DFT results

a wurtzite-phase Al0.86B0.14N(0001) film with top and bottom MoSi2(110) electrodes shorted together (8 cation planes thick, ordered alloy with zigzag chains of the rarer cation, tetragonal MoSi2 strained to fit the film, abrupt single-domain model) was studied in TASK on r2SCAN+rVV10 geometries (remark: not checked against measurements; an electrode reconstructed), where its out-of-plane E-field in the film (negative if depolarizing) equals -2.5 MV/cm. Within ωB97M-V/C-PCM//B3LYP-D4, the Ta-O bond-breaking step in wet etching of Ta2O5 (modeled by the TaO(OH)2-OTaO(OH)2 cluster) by liquid water (etchant at 1 mol/L, no additional explicit waters, hydrolysis path) (remark: this method missed its lab check; includes the metal's uptake of water; the metal may hold too few waters; forms with a further bridge, which can be much lower, were left out) is found to have a G(reactant complex) − G(separated reactants) at 25 °C of -22.7 kJ/mol, a ΔG_TS relative to the free reactants for Ta–O bond scission at 25 °C of 32.1 kJ/mol and a Gibbs free energy of the product complex relative to the separated reactants at 25 °C of 11.8 kJ/mol. Within optB86b-vdW on r2SCAN geometries, Cr migration by the vacancy mechanism in RuAl (Pm-3m) (on Al's site, paired with a vacancy of Al) (remark: not checked against measurements; the vacancy wasn't relaxed in its final electronic state; in the lowest pair an atom of Ru has filled the Al vacancy and left its own site empty) is found to have a binding energy of the solute–vacancy pair (positive values mean binding) of 0.00 eV. The etch step Cl2(g) → Cl (on a further Ge) + Cl (on a further Ge), with the surface's Ge-Ge and Ge-Ge parted, and Ge-H formed (the first reaction of Cl2 near the Ge-Ge back bond of (*Ge)2GeCl2; once the site has reacted with 1 HCl) on H/Ge(111) at a coverage of one H on every top-layer Ge atom (lateral cell size: 1.25 nm²) was studied in r2SCAN+rVV10 (remark: not checked against measurements), where its pre-reaction adsorption energy (negative = favorable) equals -0.30 eV and its reaction energy from separated reactants to product equals -0.97 eV. Within ωB97X-D3(BJ), the transition state of the gas-phase ligand metathesis of Co(CH2CHCH2)(CO)3 with Al(C2H5)3 yielding Co(C2H5)(CO)3 and Al(CH2CHCH2)(C2H5)2 (reaction step 1 of 2 on the singlet potential energy surface) is found to have a d(Al–C) for the bond formed by the reaction of 2.60 Å and a Mayer bond index of the Al-C bond that the reaction creates of 0.43. An N atom (in H3N2; bonded to H and N, and to 2 In of the surface) of the adsorbed product of the step OH* + N2H4 → NHNH2* + H2O on surface-hydroxylated bixbyite-structured In2O3(111) bearing 3.4 bridge-bonded OH per nm² (coverage = 0.56/nm2) was studied in HSE06 ΔSCF on r2SCAN+rVV10 geometries (remark: not checked against measurements; the product may have lower forms), where its chemical shift ΔE_b of the nitrogen 1s binding energy relative to nitrogen bonded to 2 hydrogen atoms and to nitrogen in N2H4 vapour equals -2.64 eV. Within DD-r2SCAN, a vacancy of Ca in CaF2 (Fm-3m) (net spin 0 μB at charge 0 and 1 μB at charge -1) is found to have an acceptor ionization energy (−1/0) of 3.57 eV and a transition level ε(−1/0) measured down from the CBM of 9.19 eV. A Ga atom (bonded to 4 O at 1.81 to 1.86 Å) in amorphous Ga-Zn oxide (Ga:Zn = 1:2) (defect-free, quenched sample 3) was studied in r2SCAN with semicore states (remark: such values missed their lab check; a learned potential made the glass), where its ⁷¹Ga quadrupolar coupling constant C_Q equals -14.8 MHz. Within r²SCAN, the Ca-Ca pair (Ca(Ga)–Ca(Ga)) in α-gallium nitride (ground-state configuration in each charge state) (remark: the pair may not be bound; not checked against measurements) is found to have an Ω_rel for q = -2 with E_F at the valence-band maximum of 22.4 Å3, a relaxation volume of the defect with charge -2, electron chemical potential at the CBM of 11.0 Å3, a dE_f/dε_∥ ((001) biaxial strain, tension positive, charge state -2, E_F = E_VBM) of -463 meV/%, a strain sensitivity of the defect formation energy under [100] uniaxial tensile stress, signed minimum over orientations (q = -2, Fermi level at VBM) of -158 meV/% and a formation energy change per unit tensile strain under [100] uniaxial stress, highest value over orientations, q = -2, E_F at the valence band maximum of -155 meV/%. Within transition-state theory on r2SCAN+rVV10, the etch step (*N)2(*NH)Si(NH2) + HF(g) → (*N)2(*NH)SiF + NH3(g) (HF replacing NH2) on a-Si3N4 with 4.3 NH2/nm² and 4.3 NH/nm² (initial d(Si-N) = 1.71, 1.71, 1.81, 1.85 Å at the reacting Si, 1.71 Å bond broken, cell area 1.16 nm²) (remark: this method missed its lab check on barriers; a proton is already shared or passed in the adsorbed state; its edge-sharing tetrahedra may be unusually reactive; one patch of a glass that a learned potential made; one site of one small amorphous model; other bonds change too; the surface is metastable, as it has a lower form) is found to have a log10 of the elementary-step rate constant in s⁻¹ from the adsorbed state at T = 25 °C of -5.5, a log10 of the elementary-step rate constant in s⁻¹ from the adsorbed state at T = 250 °C of 2.4 and a log10 of the elementary-step rate constant in s⁻¹ from the adsorbed state at T = 600 °C of 6.6. Within HISS, N on O's site in alpha-Al2O3 (R-3c) (net spin 0 μB at charge +1 and 1 μB at charge 0) (remark: the spin is unsure; a lower electronic state was found; one vibration describes it poorly; such barriers missed their lab check, and real ones can be far lower) is found to have a classical h⁺ capture barrier (CCD curve crossing, q_initial = 0) of 0.10 eV. the reaction Al(N(CH3)2)(dmap)* → Al(N(CH3)2)* + dmap* on Al/Cu-terminated η2-CuAl(001) (axes b < c < a) (dmap: 1-dimethylamino-2-propoxide) was studied in rev-vdW-DF2 (remark: this method puts whole depositions too far uphill), where its ΔE of reaction with adsorbates at infinite separation equals 0.39 eV. Within ωB97M-V//r2SCAN+rVV10, the reaction Zr* + 4 F* + pyridine(g) → Zr vacancy + ZrF4(py)(g) (py = pyridine) at a top Zr atom (originally bonded to 6 F; already out on the surface, 6.4 Å from its lattice site) on F-covered monoclinic ZrO2(-111), 18.0 F atoms/nm² (after surface restructuring, in a cell of 1.33 nm²) (remark: not checked against measurements; the surface has many rebuilt forms, and lower ones may exist; the surface is metastable, as it has a lower form) is found to have a net reaction energy per atom removed of 1.41 eV. Within rev-vdW-DF2, the sublimation 1/2 In2(CH2SiMe3)4(dmae)2(s) → InC12H32NOSi2(g) (CH2SiMe3 has SMILES C[Si](C)(C)[CH2-]) (molecular solid crystallizing in C2/c, primitive cell containing 2 formula units) (remark: this method missed its lab check on differences between like compounds; this functional's sublimation energies depend on the pseudopotentials) is found to have a static-lattice sublimation energy of 153.8 kJ/mol and an enthalpy of sublimation at 298 K, estimated as the static sublimation energy minus 2RT of 148.8 kJ/mol. Within rev-vdW-DF2, the band of the bend of OH bonded to Si (the highest in wavenumber of 4 such; one mode per cell) at the reacting site after the step O-Ru(C5H5)* + HCOOH → O-Ru(O2CH)* + CpH (earlier: RuCp2 binds at O-H and loses Cp as CpH) on α-cristobalite SiO2(101) surface with 4.9 single silanol groups per nm² (slab model with a cell area of 1.6 nm²) (remark: not checked against measurements; the product may have lower forms) is found to have an infrared intensity per cell for polarization perpendicular to the surface of 8.6 km/mol. Within rev-vdW-DF2, an ordered monolayer of the phosphonic acid C6H7O3P (R-PO(OH)2 → RPO3H* + ½ H2, R = phenyl) on bare (111)-oriented palladium surface (coverage 3.81 molecules nm⁻², 2 per surface cell) (remark: r2SCAN+rVV10's magnetism here may be an artefact) is found to have an average number of bonds between adsorbate and surface, N_b of 2 per molecule and an avg. bond length, adsorbate O to substrate Pd of 2.13 Å. SiHCl3 adsorbed on Si-terminated C54-TiSi2(111) precovered with 8.8 CH3 per nm² (1.36 nm² cell) was studied in optB88-vdW//rev-vdW-DF2 (remark: the same calculation in rev-vdW-DF2 missed its lab check on clean surfaces; the surface itself rearranges; may include a further rebuilding of the surface), where its adsorption energy E_ads (negative = bound) equals -0.51 eV. the gas-phase protolysis TaH2Cp2F + HF → TaHCp2F2 + H2 was studied in ωB97M-V//ωB97X-D3(BJ) (remark: this method missed its lab check on activation energies), where its singlet TS enthalpy relative to isolated reactants (T = 298 K) equals 47.7 kJ/mol. A Ga atom (bonded to 4 O; 3.20 Å from the defect) at interstitial H (charge -1; as H on metal; nearest metals Ga at 1.6 Å, Ga at 2.3 Å, Ga at 2.6 Å, Ga at 3.0 Å and Ga at 3.2 Å) in a-GaZnO (Ga:Zn = 5:1) was studied in r²SCAN (remark: such values missed their lab check; a learned potential made the glass; usually not the lowest form at this charge), where its ⁷¹Ga quadrupolar coupling constant C_Q equals 20.3 MHz and its η (EFG) equals 0.73. sulfur in-diffusion at Ta(110) (1.6 × 10¹⁴ S atoms/cm², migration from the most favorable site no deeper than 2.15 Å to the most favorable one 2.15–4.3 Å deep) was studied in RPBE on rescaled rev-vdW-DF2 geometries (remark: not checked against measurements; a host atom moved far off its site; the saddle leads to a state with a displaced host atom), where its E_a (overall, without ZPE) equals 1.85 eV. A surface Hf atom (bonded to 6 O, and to Cl of the adsorbate; 1.3 Å below the adsorbate-free surface's top heavy atom; one of 4 alike) beside reacted PCl3 (split into Cl2P (on Hf and O) and Cl (on Hf)) on bare monoclinic HfO2(-111) (coverage 0.76 per nm²) was studied in r2SCAN ΔSCF on r2SCAN+rVV10 geometries (remark: its lab check passed, but had no case like this; other products may be lower; less sure for a transition metal in a compound), where its Hf 4f7/2 core-level shift with respect to the substrate line equals 0.14 eV, its ΔBE_initial(Hf 4f7/2) vs. substrate peak equals 0.12 eV and its final-state relaxation term in BE(Hf 4f7/2) − BE(substrate Hf 4f7/2) equals 0.02 eV. Within PBEsol, Si-doped polar orthorhombic Hf0.25Zr0.75O2 (Pca2₁) with Si on 3.12% of cation sites (cell and ions relaxed to zero stress, single Zr24Hf7SiO64 SQS cell, single-domain state, 1 along the long axis, 3 along P measured from the fluorite phase) (remark: not checked against measurements) is found to have a second-order elastic constant C11 of 331 GPa, a second-order elastic constant C22 of 367 GPa, a second-order elastic constant C33 of 368 GPa, a second-order elastic constant C23 of 128 GPa, a second-order elastic constant C13 of 105 GPa and a second-order elastic constant C12 of 128 GPa. Within PBEsol ΔSCF on r2SCAN+rVV10 geometries, a C atom (bonded to H, 2 C and Hf, and to Mo of the surface) of intact adsorbed HfCp(NMe2)3 on bare Mo(110) (coverage 0.89 per nm²) (remark: its lab check passed, but had no case like this; partly dissociated, with a bond stretched by over 18%) is found to have a C 1s core-level binding energy (CLBE, Fermi-level reference, aligned to one measured peak) of 284.17 eV. The F-F pair (F(O)–F(O)) in sinoite (disilicon dinitride oxide) (charge -1, spin 1/2, about Cs symmetry, nucleus: F with 2 Si at 1.91 to 1.92 Å, part of the defect, 1.91 Å from the atom with the most spin) was studied in DD-PBE0 on HSE06 geometries (remark: this charge is never the stable one), where its isotropic ¹⁹F hyperfine coupling constant equals 485 MHz, its anisotropic ¹⁹F hyperfine constant b (A∥ = a + 2b) equals 146 MHz and its Voronoi spin population of the atom equals 0.087 electrons. Within HSE06 on r2SCAN geometries, an In atom (bonded to 6 O; 3.73 Å from the defect) at an O vacancy (charge +2; the missing O was bonded to 1 In and 2 Zn; nearest metals In at 2.2 Å, Zn at 2.3 Å, Zn at 2.5 Å, In at 3.2 Å and In at 3.7 Å) in a-InZnO (In:Zn = 5:1) (remark: such values missed their lab check, which had only other elements; a learned potential made the glass) is found to have a ¹¹⁵In C_Q of -257 MHz. Within PBEsol, Er-doped polar orthorhombic Hf0.5Zr0.5O2 (Pca2₁) with Er on 6.25% of cation sites and charge-compensating vacancies on 1.56% of O sites (+2% biaxial strain relative to the polar phase's (111) plane, lowest-energy orientation for this phase, one Hf15Zr15Er2O63 SQS cell) (remark: not checked against measurements) is found to have an energy relative to the polar o-phase (Pca2_1) film of 0.0 meV per formula unit. A Cl interstitial (Cl(i)) in cristobalite-like germanium diselenide (#122) was studied in r2SCAN+rVV10 (remark: this charge state isn't settled), where its d_min(Cl–Ge), q = -3 equals 2.34 Å. Vanadium (V, which isn't a vacancy) on Li's site in ferroelectric LiTaO3 (R3c) was studied in DD-RSH-CAM (remark: this method missed its lab check on levels), where its 300 K emission peak width (FWHM) for capture of a CBM electron by the +3 charge state equals 0.81 eV. Within r2SCAN ΔSCF on r2SCAN+rVV10 geometries, a C atom (bonded to 3 H and C; one of 8 alike) of intact adsorbed Ti(OiPr)4 on pristine NiSi(010) in the Pnma setting with b as the smallest lattice parameter (coverage = 0.44/nm2) (remark: not checked against measurements; the thin slab distorts; the surface is metastable, as it has a lower form; partly dissociated, with a bond stretched by over 18%) is found to have a core-level C 1s binding-energy shift (relative to C bonded to 3 H and C in gaseous Ti(OiPr)4, after adding the adsorbate-free surface's work function) of -0.13 eV, an initial-state part of the C 1s shift (relative to C bonded to 3 H and C in gaseous Ti(OiPr)4, after adding the adsorbate-free surface's work function) of 1.41 eV and a final-state (screening) part of the C 1s shift (relative to C bonded to 3 H and C in gaseous Ti(OiPr)4, after adding the adsorbate-free surface's work function) of -1.54 eV. Within r2SCAN+rVV10 on r2SCAN geometries, an additional cobalt atom in the amorphous TiSi2O6 matrix (averaged over the lowest-energy site in each cell) (remark: not checked against measurements; a learned potential made the glass) is found to have a transition level ε(+2/+3) measured from the VBM of 0.09 eV. the reaction Si2H6* → 2 SiH3* on Si-terminated NiSi2(111) precovered with 7.8 CO per nm² (1.15 nm² cell) was studied in rev-vdW-DF2 (remark: this method missed its lab check on clean surfaces' barriers; the layer has a lower arrangement that the search missed; counts from the reactant's rearranged layer; the top may be too high, as its layer is in a higher form than the reactant's; the layer is metastable), where its E_TS relative to the gas-phase reactant equals 0.86 eV and its E_TS(covered) − E_TS(clean), both relative to the gas phase equals 0.39 eV. Within r2SCAN on HSE06 geometries, the P-P pair (P(C)–P(Si)) in 4H-silicon carbide (#186) (4H polytype, charge +1, spin 1/2, on the hexagonal site of C and the quasi-cubic site of Si, about Cs symmetry, nucleus: Si with 4 C at 1.87 to 1.91 Å, 3.11 Å from the atom with the most spin, mean of 2 alike) (remark: this charge is never the stable one) is found to have a Voronoi spin population of the atom of 0.013 electrons.